Computed values

* aluminum trifluoride (AlF$_{3}$), knocked-on fluorine atom, α-AlF3 structure, bonded to 2 Al, 176-atom cell at 0 K, kicked along [-0.58 -0.37 0.94 1], 82° from pointing at a bonded neighbour, on a line that passes 0.9 Å from the F atom 2.8 Å ahead, one trajectory after a recoil of 18.8 eV: r2SCAN molecular dynamics recoil atom kinetic energy after 30.89 fs 2.06 eV, recoil atom kinetic energy after 44.8 fs 0.23 eV, recoil atom kinetic energy after 69.83 fs 0.73 eV, recoil atom kinetic energy after 101.85 fs 0.33 eV, recoil atom kinetic energy after 152.94 fs 0.33 eV, recoil atom kinetic energy after 226.49 fs 0.10 eV
* hafnium dioxide (HfO$_{2}$), knocked-on oxygen atom, monoclinic baddeleyite structure, axes a < b < c, β = 99°, bonded to 3 Hf, 192-atom cell at 0 K, kicked about 3° off [-100], 59° from pointing at a bonded neighbour, on a line that passes 1.0 Å from the Hf atom 3.4 Å ahead, one trajectory after a recoil of 42.8 eV: r2SCAN molecular dynamics (remark: the pseudopotentials are a few % off in the closest collision) recoil atom kinetic energy after 311.99 fs 0.18 eV, recoil atom kinetic energy after 469.48 fs 0.00 eV
* boron nitride (BN), knocked-on nitrogen atom, hexagonal BN structure, bonded to 3 B, 192-atom cell at 0 K, at r2SCAN+rVV10's lattice, kicked along [1 -0.55 -0.45 -0.43], 45° from pointing at a bonded neighbour, on a line that passes 0.6 Å from the N atom 5.0 Å ahead, one trajectory after a recoil of 24.8 eV: r2SCAN molecular dynamics recoil atom kinetic energy after 2.43 fs 21.09 eV, recoil atom kinetic energy after 3.67 fs 17.91 eV, recoil atom kinetic energy after 5.65 fs 14.80 eV, recoil atom kinetic energy after 7.88 fs 12.50 eV, recoil atom kinetic energy after 12.05 fs 8.24 eV, recoil atom kinetic energy after 17.11 fs 5.34 eV